## tetragonal Pt₅Zn [P4/mmm, no. 123]
r²SCAN results
energy of formation: -0.21 eV per atom

## tetragonal YCu₃P [P4mm, no. 99]
mBEEF results
energy of formation: -0.55 eV per atom

## RbY2TlSe4 [P-6m2]
LDA results
remark: doubtful: it includes the strain energy of another functional's geometry
energy of formation: -1.56 eV per atom

## YCuMg5 [P4/mmm]
PET-OMat-S (machine-learned potential) results
energy of formation: -0.05 eV per atom

## rhombohedral CsRb₂LaI₆ [R3, no. 146]
PBEsol results
energy of formation: -1.69 eV per atom

## orthorhombic Na₃Li₃H₄At₂ [C222, no. 21]
r²SCAN results
energy of formation: -0.67 eV per atom

## tetragonal B₄AsSb₃ [I4̄2m, no. 121]
PBEsol+D3(BJ) results
remark: doubtful: it includes the strain energy of another functional's geometry
energy of formation: 0.28 eV per atom

## tetragonal Na₂K₂SSe [P4mm, no. 99]
r2SCAN+rVV10 results
energy of formation: -1.09 eV per atom

## Mo3Ag [P2/m]
AM05 results
remark: doubtful: it includes the strain energy of another functional's geometry
energy of formation: 0.38 eV per atom

## monoclinic Ca₂Ti₂SnSiO₁₀ [C2, no. 5]
MACE-MPA-0 (machine-learned potential) results
energy of formation: -2.89 eV per atom

## orthorhombic Cs₂KNaOI₂ [Immm, no. 71]
PBEsol results
energy of formation: -1.43 eV per atom

## trigonal SrSn₂Se₃ [P3̄m1, no. 164]
HSE06 results
remark: doubtful: it includes the strain energy of another functional's geometry
energy of formation: -0.98 eV per atom

## monoclinic InAl₂Se₃ [C2/m, no. 12]
HSE06+D3(BJ) results
energy of formation: -0.69 eV per atom

## cubic SrCaAlNbO₆ [F4̄3m, no. 216]
r2SCAN+D3(BJ)-ATM results
energy of formation: -3.30 eV per atom

## hexagonal ScSe [P6₃mc, no. 186]
vdW-DF-cx results
energy of formation: -1.18 eV per atom

## Hf2S [P-3m1]
r²SCAN results
energy of formation: -1.15 eV per atom

## orthorhombic Ti₃In₅ [Pmmm, no. 47]
r²SCAN results
energy of formation: -0.19 eV per atom

## tetragonal GeSe [I4/m, no. 87]
r2SCAN+rVV10 results
energy of formation: -0.11 eV per atom
observed: GeSe (Pnma): formation enthalpy = -50.3 kJ/mol (298.15 K, fluorine combustion calorimetry)

## monoclinic Ca₂O₂BrCl₂ [C2/m, no. 12]
HSE06 results
energy of formation: -1.82 eV per atom

## orthorhombic Ti₂NbAl₂ [Amm2, no. 38]
MS-PBEl results
remark: doubtful: it includes the strain energy of another functional's geometry
energy of formation: -0.23 eV per atom

## cubic HfTiAl₄ [F4̄3m, no. 216]
HSE06 results
energy of formation: -0.43 eV per atom

## hexagonal SrPdNi₄ [P6̄m2, no. 187]
PET-OMat-S (machine-learned potential) results
energy of formation: -0.08 eV per atom

## tetragonal NbTiSi [I4/mmm, no. 139]
MS0 results
energy of formation: -0.52 eV per atom

## tetragonal CaMgF₄ [I4₁/a, no. 88]
SevenNet-0 (machine-learned potential) results
energy of formation: -3.67 eV per atom